LAK on r2SCAN geometries gives a Zn atom (bonded to 5 O; to 4 O without the defect; 3.83 Å from the defect) at an O vacancy holding two H (charge 0; as two H on metals; the missing O was bonded to 1 Ga and 2 Zn; nearest metals Zn at 1.5 Å, Zn at 2.7 Å, Zn at 2.8 Å, Zn at 3.5 Å and Ga at 3.5 Å) in non-crystalline InGaZnO<sub>4</sub> (remark: such values missed their lab check; a learned potential made the glass; the structure isn't a minimum in HSE06; includes a lasting rearrangement of the glass; the sign means little, as η is near 1) an electric quadrupole interaction constant C_Q(⁶⁷Zn) of -27.1 MHz.